{"formula": "product complex of the gas-phase ligand exchange SiH2I2 + Al(N(CH3)2)3 → SiH2IN(CH3)2 + Al(N(CH3)2)2I", "case": "calculated as a singlet", "xc": "ωB97X-D3(BJ)", "d(Si–I) for the bond broken by the reaction [angstrom]": 4.27, "Mayer bond index of the Si-I bond that the reaction cleaves": 0.00, "d(Al–N) for the bond broken by the reaction [angstrom]": 1.97, "Mayer bond index of the Al-N bond that the reaction cleaves": 0.65, "r(Si–N) for the bond made in the reaction [angstrom]": 1.84, "Mayer bond index of the Si-N bond that the reaction creates": 0.80}